compound & space group & case & method & remark & change in rigid work of separation per Mg atom relative to the pure crystal [eV] & theoretical cohesive strength for rigid-block separation [GPa] & relative change in peak traction with respect to the pure crystal [%] \\
\hline
copper & No. 225 & (100) cleavage through a layer of substitutional Mg on Cu sites, 3.92 Mg atoms/nm² (1 per 4 primitive surface cells), charge-neutral supercell, cleaved between atomic layers 1.79 Å apart & r²SCAN & not checked against measurements & -0.42 & 21.2 & -9.7 \\